{"compound": "Si2GeO6", "space_group": "C222", "method": "mBJ", "remark": "doubtful", "hole effective mass m_h* harmonically averaged over directions [m0]": 4.103}
{"compound": "TiO2", "space_group": "P3_121", "system": "cell parameters taken from SnO2", "method": "GLLB-SC", "remark": "doubtful", "hole effective mass m_h* harmonically averaged over directions [m0]": 2.797, "experiment": "unstrained TiO2 (anatase, I41/amd): hole mass 0.8 m_e"}
{"compound": "Hf3TiSe8", "system": "2D sheet, uniaxially strained in-plane by +0.5%, normal to a shortest lattice vector", "method": "GLLB-SC", "hole effective mass m_h* harmonically averaged over directions [m0]": 0.196}
{"compound": "Mo2Se3Te", "space_group": "P3m1", "system": "biaxially strained by +1.5% in the (0001) plane", "method": "PBE+D3(BJ)", "hole effective mass m_h* harmonically averaged over directions [m0]": 0.985, "E_strain [meV per atom]": 5.765, "average in-plane stress (σ_xx + σ_yy)/2 (tensile > 0) [GPa]": 2.892}
{"compound": "Hf3ZrO8", "space_group": "Pmm2", "system": "(100)-plane biaxial strain: +1.6%, cell clamped out of plane", "method": "DFT (PBE)", "remark": "doubtful", "hole effective mass m_h* harmonically averaged over directions [m0]": 1.237}
{"compound": "Pb2Sc2Se5", "space_group": "P-3m1", "method": "DFT-LDA", "remark": "doubtful: the gap is so narrow that the bands may be inverted", "hole effective mass m_h* harmonically averaged over directions [m0]": 0.414}
{"compound": "Rb2ScAgBr6", "space_group": "Fm-3m", "method": "DFT (PBE)", "hole effective mass m_h* harmonically averaged over directions [m0]": 0.691}
{"compound": "Ga4Al2SbPAs4", "space_group": "C2", "system": "biaxially strained by -2% in the (001) plane", "method": "DFT-LDA", "hole effective mass m_h* harmonically averaged over directions [m0]": 0.114}
{"compound": "Ge3Si3N8", "space_group": "C2", "method": "AM05", "remark": "doubtful", "hole effective mass m_h* harmonically averaged over directions [m0]": 1.367}
{"compound": "In8Te2Se3S3", "space_group": "Cm", "method": "rev-vdW-DF2", "remark": "doubtful: the gap is so narrow that the bands may be inverted", "hole effective mass m_h* harmonically averaged over directions [m0]": 0.149}
{"compound": "BiFe2AlO6", "space_group": "R3", "system": "biaxially strained by -4.5% in the (0001) plane", "method": "DFT (PBE)", "remark": "doubtful", "hole effective mass m_h* harmonically averaged over directions [m0]": 2.687}
{"compound": "RbAgO", "space_group": "I4/mmm", "method": "r2SCAN meta-GGA", "remark": "doubtful", "hole effective mass m_h* harmonically averaged over directions [m0]": 4.195}
{"compound": "LaYO3", "space_group": "P3m1", "method": "r²SCAN+rVV10", "remark": "doubtful", "hole effective mass m_h* harmonically averaged over directions [m0]": 1.201}
{"compound": "LaSbSc2O6", "space_group": "R32", "system": "pressurized to 4 GPa", "method": "r2SCAN meta-GGA", "hole effective mass m_h* harmonically averaged over directions [m0]": 1.450}
{"compound": "GaInO3", "space_group": "R32", "system": "-0.75% uniaxial strain along [0001]", "method": "DFT (PBEsol)", "remark": "doubtful", "hole effective mass m_h* harmonically averaged over directions [m0]": 2.499}
{"compound": "In3P2As", "space_group": "I-4m2", "method": "DFT (PBE)", "hole effective mass m_h* harmonically averaged over directions [m0]": 0.067, "Hill shear modulus [GPa]": 27.50, "E_VRH [GPa]": 70.32, "elastic stiffness constant C11 [GPa]": 95.55, "elastic stiffness constant C12 [GPa]": 23.82}
{"compound": "ScAl4GaN6", "space_group": "P3m1", "method": "DFT-LDA", "hole effective mass m_h* harmonically averaged over directions [m0]": 0.876, "Hill shear modulus [GPa]": 89.84, "E_VRH [GPa]": 233.8, "elastic stiffness constant C11 [GPa]": 347.7, "elastic stiffness constant C12 [GPa]": 131.4}
{"compound": "Ga2AlPAs2", "space_group": "Cm", "system": "biaxially strained by +2% in the (001) plane", "method": "DFT (PBE)", "hole effective mass m_h* harmonically averaged over directions [m0]": 0.165}
{"compound": "Pb2BiNbO6", "space_group": "Pmm2", "system": "pressurized to 4 GPa", "method": "r²SCAN+rVV10", "remark": "doubtful", "hole effective mass m_h* harmonically averaged over directions [m0]": 1.391}
{"compound": "PbZnNCl", "space_group": "P3m1", "system": "biaxially strained by +1.5% in the (0001) plane", "method": "rev-vdW-DF2", "hole effective mass m_h* harmonically averaged over directions [m0]": 1.200, "E_strain [meV per atom]": 2.098, "average in-plane stress (σ_xx + σ_yy)/2 (tensile > 0) [GPa]": 1.219}
{"compound": "HfGeO4", "space_group": "Pmn21", "method": "DFT (PBE)", "hole effective mass m_h* harmonically averaged over directions [m0]": 1.771}
{"compound": "WMo3O12", "space_group": "Pm", "method": "rev-vdW-DF2", "hole effective mass m_h* harmonically averaged over directions [m0]": 1.806}
{"compound": "Ta2O5", "space_group": "Pmmn", "method": "BLYP", "hole effective mass m_h* harmonically averaged over directions [m0]": 2.250}
{"compound": "Sc2InGaSe6", "space_group": "R3", "method": "DFT (PBE)", "remark": "doubtful", "hole effective mass m_h* harmonically averaged over directions [m0]": 0.519}
{"compound": "Ga3AlO6", "space_group": "Cm", "system": "biaxially strained by -0.5% in the (100) plane", "method": "PBE+SOC", "hole effective mass m_h* harmonically averaged over directions [m0]": 3.392}
{"compound": "Li2LuCl5", "space_group": "I4/m", "method": "WC", "remark": "doubtful", "hole effective mass m_h* harmonically averaged over directions [m0]": 1.270}
{"compound": "VReTe4", "system": "2D sheet", "method": "DFT (PBEsol)", "hole effective mass m_h* harmonically averaged over directions [m0]": 1.122}
{"compound": "W2S3Te", "space_group": "P3m1", "system": "+1% [1-100] uniaxial strain", "method": "rev-vdW-DF2", "hole effective mass m_h* harmonically averaged over directions [m0]": 0.835, "E_strain [meV per atom]": 1.167, "uniaxial stress σ (positive in tension) [GPa]": 1.988}
{"compound": "BaCaZr2O6", "space_group": "P4/mmm", "method": "DFT (PBE)", "remark": "doubtful", "hole effective mass m_h* harmonically averaged over directions [m0]": 1.367}
{"compound": "InGa3Al2N6", "space_group": "R3", "system": "biaxially strained by -1.5% in the (0001) plane", "method": "DFT (PBEsol)", "hole effective mass m_h* harmonically averaged over directions [m0]": 0.519, "E_strain [meV per atom]": 6.928, "average in-plane stress (σ_xx + σ_yy)/2 (tensile > 0) [GPa]": -6.337}
{"compound": "Na2Li2OTe", "space_group": "R3m", "method": "DFT (PBEsol)", "remark": "doubtful", "hole effective mass m_h* harmonically averaged over directions [m0]": 0.483}
{"compound": "InGaS2", "space_group": "P-6m2", "method": "r²SCAN+D3(BJ)", "hole effective mass m_h* harmonically averaged over directions [m0]": 0.411}